{"compound": "wurtzite Al0.67Sc0.33N(0001) film sandwiched between two Mo(110) electrodes under short-circuit boundary conditions", "system": "8 cation planes thick, ordered alloy with zigzag chains of the rarer cation, bcc Mo strained to fit the film, abrupt single-domain model, with 1 N added for each outermost cation at its top interface, polarized toward the top interface", "method": "r2SCAN+rVV10", "remark": "not checked against measurements; includes any change in the interface's reconstruction", "energy change from the stoichiometric interface (relative to N2 at 0 K, uncorrected) [eV per N added]": -1.85}
{"compound": "perovskite SrHfO3 with 2 Ga substituting for Hf and 1 O vacancy per 8 formula units", "system": "lowest arrangement found, stress-free, space group Amm2, pseudocubic axes a ≤ b ≤ c", "method": "r2SCAN+rVV10", "remark": "this method missed its lab check", "soft-mode frequency along a [cm-1]": 78, "soft-mode frequency along b [cm-1]": 78, "soft-mode frequency along c [cm-1]": 128, "soft-mode share of the ionic permittivity along a": 0.11, "soft-mode share of the ionic permittivity along b": 0.11, "soft-mode share of the ionic permittivity along c": 0.26}
{"compound": "reaction Mo(N(CH3)2)4(g) + 4 (CH3)2NNH2(g) → Mo(s) + 4 CH3NCH2(g) + 8 HCN(g) + 14 H2(g)", "method": "ωB97M-V with measured sublimation enthalpies", "remark": "this method missed its lab check", "reaction enthalpy at 298 K [eV]": 10.73}
{"compound": "cubic carbon", "space_group": "Fd-3m", "system": "substitutional scandium (Sc_C), lowest-energy configuration for each charge state", "method": "DD-r2SCAN", "remark": "the spin is unsure", "transition level above valence band (+1/0) [eV]": 0.97, "pressure coefficient of the transition level's height above the valence band (+1/0) [meV/GPa]": 1, "pressure coefficient of the transition level's depth below the conduction band (+1/0) [meV/GPa]": 5}